appearance of Cl⁺ from gaseous ZrClBr3 under electron impact (co-products: ZrBr3 + 2 e⁻) | B2GP-PLYP-D3(BJ)//ωB97X-D3(BJ) (remark: not checked against measurements) | thermochemical threshold Eth(0 K): 17.83 eV
unpassivated silicon (100) in the p(2×2) tilted-dimer structure, O atom (bonded to H and C, and to Si of the surface) of intact adsorbed EtOH, surface coverage 0.85 nm⁻² | HSE06 ΔSCF on r²SCAN+rVV10 geometries (remark: not checked against measurements) | core-level O 1s binding-energy shift (relative to O bonded to H and C in gaseous EtOH): 1.11 eV
gas-phase reaction HfI4 + Si(OCH3)(OSiH3)3 → Hf(CH3O)I3 + SiI(OSiH3)3, second reactant: a molecular model of a methoxy group; surface modeled: silica | PW6B95-D3(BJ)//ωB97X-D3(BJ) (remark: not checked against measurements; the saddle lies below the separated products; another of the model's groups binds in the highest saddle, which may lie too low) | enthalpy of activation at 298 K (singlet pathway, from separated reactants): -17.1 kJ/mol
the gas-phase reaction SiMe3(nBu) → SiHMe3 + C4H8, C4H8: 1-butene | ωB97M-V//PBE0-D3(BJ) (remark: not checked against measurements) | ΔrH(298 K): 120.9 kJ/mol | reaction Gibbs energy, ΔrG, at T = 298 K and p = 1 bar: 72 kJ/mol | reaction Gibbs energy, ΔrG, at T = 500 K and p = 1 bar: 37 kJ/mol | reaction Gibbs energy, ΔrG, at T = 700 K and p = 1 bar: 2 kJ/mol
gaseous SiMe3(StBu) | PBE0-D3(BJ) | d(Si-C), centre to ligand: 1.873 Å | d(Si-S), centre to ligand: 2.149 Å | IAO net atomic charge on the central silicon atom: 1.08 e | net Bader charge on the Si center: 2.80 e
TiN in Fm-3m, in tension along [111], other stresses relaxed | DFT (r2SCAN) (remark: past the first instability in r2SCAN) | ε_trans (⊥ load, ⊥ [1-10]) at ε_axial = +47.5%: -4.5 %
gas-phase reaction HfCpCl3 + cyclo[OSiH2OSiH2] → Hf(OSiH2OSiH2Cl)CpCl2, second reactant: a molecular model of a siloxane ring of two Si; surface modeled: silica | r²SCAN-D4//ωB97X-D3(BJ) (remark: not checked against measurements) | enthalpy of activation at 298 K (singlet pathway, from separated reactants): -36.6 kJ/mol
BaBi3 in Pm-3m, No. 221, after r2SCAN structural relaxation | hybrid DFT (HSE06) (remark: without dispersion, so weakly bound layers or chains may lie too far apart; the lattice has imaginary phonons at 295 K in one or more functionals) | average carrier speed at the Fermi level: 11.3 ×10⁵ m/s
Ru(0001)-(1×1)-H with H in all fcc hollows, F atom (in C2H2F3O2; bonded to C; one of 3 alike) of reacted CF3COOH (turned into C2H2F3O2 (with H from the slab, on Ru)), surface coverage 0.99 nm⁻² | r²SCAN ΔSCF on r²SCAN+rVV10 geometries (remark: not checked against measurements; other products may be lower) | ΔEB(F 1s) relative to C-bonded F in CF3COOH gas with the surface's pre-adsorption work function added: -1.84 eV | initial-state component of the F 1s binding energy shift with respect to F bound to C in gaseous CF3COOH, vacuum-referenced by adding the adsorbate-free surface's work function: -0.14 eV | final-state contribution to the F 1s core-level shift relative to F bonded to C in gas-phase CF3COOH, with the work function of the adsorbate-free surface added: -1.70 eV
bare Ru(0001) versus amorphous SiO2 with 4.1 OH per nm², initial uptake of RuO4 after the inhibitor benzotriazole (100 Pa; a full layer wherever it stays), precursor at 10 Pa | transition-state theory on r²SCAN+rVV10 (no better than guessing on published processes) (remark: this method missed its lab check on sticking probabilities; first steps on ideal surfaces, not a film's selectivity; one patch of a glass that a learned potential made; the limits are for a further step that takes 1 s or no time; the slab has a lower form; this approach missed its lab check on selectivity; uptake on Ru(0001) may be too high; uptake on SiO2 may be too low) | lower limit of log_10[R_uptake(Ru(0001))/R_uptake(SiO2)] at 150 °C: 11.3 | lower limit of log_10[R_uptake(Ru(0001))/R_uptake(SiO2)] at 250 °C: 5.3 | lower limit of log_10[R_uptake(Ru(0001))/R_uptake(SiO2)] at 350 °C: 5.0 | orders of magnitude by which uptake on Ru(0001) is faster than on SiO2 at 150 °C, upper limit: 23.4 | orders of magnitude by which uptake on Ru(0001) is faster than on SiO2 at 250 °C, upper limit: 7.9 | orders of magnitude by which uptake on Ru(0001) is faster than on SiO2 at 350 °C, upper limit: 9.2
YAg in Pm-3m, No. 221, after r2SCAN structural relaxation | PBEsol + Boltzmann transport with a constant mean free path (remark: not checked against measurements) | Δρ⊥/ρ0 (orbital, averaged over three axes, Bλ = 100 T·nm): 0.48 % | Δρ⊥/ρ0 (orbital, averaged over three axes, Bλ = 1000 T·nm): 19 % | ordinary (orbital) longitudinal magnetoresistance averaged over three axes at a field–mean-free-path product of 100 T nm: 0.14 % | ordinary (orbital) longitudinal magnetoresistance averaged over three axes at a field–mean-free-path product of 1000 T nm: 3.3 %
hydrogenated amorphous SiCN with 39 atomic percent hydrogen (simulated as Si36N22C28H54), reaction Si-CH3 + NH3 → Si-NH2 + CH4 of one molecule with one Si-CH3 bond, at one 1.85 Å bond picked for a low product, with the attacked Si bonded to 2 N and 2 C, and the leaving C to 3 H and 1 Si at angles of 108°, 110° and 114° to the bond, at the transition state | r²SCAN+rVV10 (remark: the glass is a bond-switching model) | imaginary vibrational frequency with the remaining glass atoms frozen: 1298 cm-1 | distance between the attacked Si and the leaving C: 2.39 Å | d(Si–N) between the attacked atom and the N from the molecule: 1.83 Å | distance d(N–H) between the molecule's N and the H being transferred: 1.18 Å | distance d(C–H) between the leaving and transferred atoms: 1.49 Å
parallel-plate capacitor of wurtzite-type Al0.67Sc0.33N(0001) with both Pt(111) plates grounded, 8 cation planes thick, ordered alloy with zigzag chains of the rarer cation, fcc Pt strained to fit the film, abrupt single-domain model, with 1/3 H added for each outermost cation at its top interface, polarized toward the top interface | TASK on r²SCAN+rVV10 geometries (remark: not checked against measurements) | ΔΦBn (top interface, vs. stoichiometric interface): -0.08 eV
Pca2_1 HfO2:(Y,Ge) with 12.5% Y and 6.25% Ge on the cation sublattice and 3.12% charge-compensating V_O on the O sublattice, at zero stress, one Hf26Y4Ge2O62 SQS realization, spatially uniform switching, roles of polar and spacer layers exchanged | DFT (r2SCAN) (remark: not checked against measurements) | activation barrier for ferroelectric switching: 37.4 meV per formula unit | energy difference between the reversed and initial states at fixed dopant positions: 11.8 meV per formula unit | Ps along c (ΔP/2): 40.1 μC/cm²
one Cu atom on free-standing 1H-MoS2 single layer with one column of S (upper and lower) substituted by O, at the highest point of the minimum-energy path through the sheet | r²SCAN+rVV10 | energy penalty for distorting the sheet: 6.34 eV
wurtzite AlN with Zn on 6.25% of the cation sites and W on 2.08% of the cation sites, stress-free, one quasi-random Al44Zn3WN48 cell, uniform polarization reversal through the layered hexagonal structure | HSE06 on r²SCAN+rVV10 geometries (remark: not checked against measurements) | activation barrier for ferroelectric switching: 205.8 meV per formula unit
a shorted capacitor of wurtzite AlN (0001) between O-ended IrO2(101) electrodes, 8 cation planes thick, rutile IrO2 strained to fit the film, single domain, polarized from bottom to top, with one N moved from the film's outermost layer into the electrode at the top interface, one per 50 Å², neutral cell, planes counted from the interface that the polarization points away from | r²SCAN+rVV10 (remark: not checked against measurements; an electrode reconstructed; the vacancy moved or changed its form; the defect is spread over several sites) | mean QTAIM charge of the cations in cation plane 7: 2.39 e | mean QTAIM charge of the cations in cation plane 8: 2.38 e
amorphous SiO2 with 4.1 OH per nm², tris(acetylacetonato)ruthenium adsorbed on a full inhibitor layer of (dimethylamino)trimethylsilane (bound by SiMe3(NMe2) + H* → SiC3H9* + C2H7N; 2.8 per nm²), less one molecule per cell,, 1.45 nm² cell | transition-state theory on rev-vdW-DF2//r²SCAN+rVV10 (remark: not checked against measurements; crowded by its periodic images; one patch of a glass that a learned potential made; the slab has a lower form; with estimated vibrations) | kB T² d ln k_des/dT for molecular desorption at 250 °C: 0.66 eV | log10 of the first-order rate constant for molecular desorption in s⁻¹ at 150 °C: 11.3 | log10 of the first-order rate constant for molecular desorption in s⁻¹ at 250 °C: 12.9
polar orthorhombic (Pca2_1) ZrO2, Ca on 3.12% of cation sites, compensating O vacancies on 1.56% of O sites, uncompensated O vacancies on 3.12% of O sites, stress-free, one Zr31CaO61 SQS, monodomain, 1 = long axis, 3 = polarization direction with fluorite as the nonpolar reference | DFT-LDA (remark: not checked against measurements) | stiffness tensor element c11: 369 GPa | stiffness tensor element c22: 363 GPa | stiffness tensor element c33: 344 GPa | stiffness tensor element c23: 128 GPa | stiffness tensor element c13: 133 GPa | stiffness tensor element c12: 160 GPa
beta-Si3N4 in P63/m, Ti on Si's site next to a vacancy of N, charge -2, spin 1/2, on the N site with 3 Si at a mean 1.74 Å, about Cs symmetry, nucleus: Ti with 3 N at 2.00 to 2.02 Å, part of the defect and with the most spin | DD-PBE0 on HSE06 geometries (remark: transition-metal guests' couplings missed their lab check; the orbital term is left out, and may be large) | axial component of the ⁴⁷Ti hyperfine tensor, (A∥ − a_iso)/2: -11.8 MHz
the gas-phase dissociative ionization e⁻ + MoO2H2 → Mo(O)H2 + O⁺ + 2 e⁻ | PBE0-D3(BJ)//ωB97X-D3(BJ) (remark: not checked against measurements) | thermochemical threshold Eth(0 K): 20.12 eV
amorphous InGaZnO4 of low density (4.75 g/cm³), O atom (bonded to 2 In and 2 Ga at 1.89 to 2.34 Å), defect-free, quenched sample 6 | DFT (r2SCAN) (remark: such values missed their lab check; a learned potential made the glass) | ¹⁷O C_Q: 1.75 MHz | electric field gradient asymmetry parameter: 0.55
aqueous cleavage of the Al-N bond of [Al(OH)3-NH2]⁻ (a cluster model of AlN in an alkali) by water, 3 extra explicit H2O, pure water, hydrolysis reaction | ωB97M-V/C-PCM//B3LYP-D4 (remark: this method missed its lab check; includes the metal's uptake of water; the metal may hold too few waters) | complexation free energy at 25 °C (reactant complex minus separated reactants): -48.2 kJ/mol | Gibbs energy of the activated complex for aluminum–nitrogen bond rupture minus that of the isolated reactants at 25 °C: -49.8 kJ/mol | Gibbs free energy of the product complex relative to the separated reactants at 25 °C: -71.6 kJ/mol
adsorbed layer of Zn atoms on Cu(111), slab cell with a surface area of 0.9 nm² | rev-vdW-DF2 (remark: lies above a mixture of thinner and denser layers in rev-vdW-DF2) | electron work function at a surface coverage of 4.4 nm⁻²: 4.51 eV | average QTAIM (Bader) charge per adsorbate at 4.4 nm⁻²: 0.11 e | electron work function at a surface coverage of 6.7 nm⁻²: 4.46 eV | average QTAIM (Bader) charge per adsorbate at 6.7 nm⁻²: 0.10 e | electron work function at a surface coverage of 8.9 nm⁻²: 4.52 eV | average QTAIM (Bader) charge per adsorbate at 8.9 nm⁻²: 0.07 e
indium phosphide in F-43m, No. 216, Ga substituting for In at the (110) antiphase boundary, after in-plane rigid-body translation from the ideal configuration, in the 0 charge state | HSE06 on r²SCAN geometries (remark: not checked against measurements; the reference site may not be converged) | ΔE_seg (site adjacent to the fault plane, nearest position, negative = segregation favored): -0.046 eV
V_O–2H complex near the interface of a-SiO2 on a-InGaZnO4, distance from interface 2 into the amorphous InGaZnO4: 0.7 Å | hybrid DFT (HSE06) (remark: one site in one model; not checked against measurements) | E_bind(2 H) referenced to free atoms, positive for binding, q = 0 for both initial and final states: 5.36 eV
SiH4 adsorbed on graphite(0001), molecular adsorbate, areal density 0.77 nm⁻² | r²SCAN+rVV10 (remark: not checked against measurements) | adsorption energy (negative if bound): -0.23 eV
free-standing hexagonal BN monolayer with one B atom replaced by W | rev-vdW-DF2 (remark: the conduction band edge is a weakly bound state; such values missed their lab check) | (+/2+) CTL below the CBM: 5.82 eV | (0/+) CTL below the CBM: 3.48 eV | (-/0) CTL below the CBM: 0.06 eV
aqueous acid etch step on an oxidized Hf nitride surface (cluster Hf(OH)3-NHHf(OH)3, Hf-N bond hydrolyzed with H3O⁺), hydrolysis reaction, 3 additional explicit waters, etchant concentration 1 mol/L | r²SCAN-D4/SMD//B3LYP-D4 (remark: this method missed its lab check; the change with temperature is unreliable; rough, as its top isn't a saddle; the metal has fewer neighbors than in many solids, so may react far more easily than its film; the metal may hold too few waters; ωB97M-V's barriers on metals are below measured ones; forms with a further bridge, which can be much lower, were left out) | base-10 logarithm of the per-bond Eyring rate in s⁻¹ at 80 °C and an etchant concentration of 1 mol L⁻¹: 5.0 | base-10 logarithm of the per-bond Eyring rate in s⁻¹ at 160 °C and an etchant concentration of 1 mol L⁻¹: 6.6
the aqueous cleavage of the Si-Ge bond of SiH2(OH)-GeH3 (a cluster model of SiGe) by OH⁻, 3 further explicit waters, etchant at 1 mol/L, associative path | DLPNO-CCSD(T)/CBS//B3LYP-D4 plus ωB97M-V/SMD solvation (remark: this method missed its lab check; in ωB97M-V/SMD it lies below a neighboring minimum, so is no barrier from that side) | Gibbs energy of the Si–Ge cleavage transition state (TS2) at 25 °C measured from the reactants at infinite separation: -1.0 kJ/mol
4H-silicon carbide in P63mc, No. 186, interstitial silver diffusion, path: the lowest for long-range travel within one plane, charge +1 | DFT (r2SCAN) (remark: a rival form or path lies close; not checked against measurements) | migration volume (positive if pressure raises the barrier): 1.6 Å3 | strain derivative of the migration barrier for biaxial strain in the (001) plane (tensile positive): 62 meV/% | minimum strain derivative of the migration barrier over orientations, uniaxial stress along [100] (tensile strain positive): 13 meV/% | largest (most positive) strain coefficient of the migration energy among orientations, under uniaxial tension along [100]: 49 meV/%
interstitial O in amorphous In-Zn oxide (In:Zn = 2:1), at a site where it rests at charge 0 as a peroxide ion, with O bonded to In at 2.17 Å, In at 2.18 Å, and O bonded to In at 2.14 Å, In at 2.26 Å, Fermi level at the conduction band minimum, against ½O2 | DD-PBE0 (remark: a learned potential made the glass; not checked against measurements, and a related check on crystals missed; a single hole may be bound too weakly; one site in one model) | defect formation energy, q = -1: 0.28 eV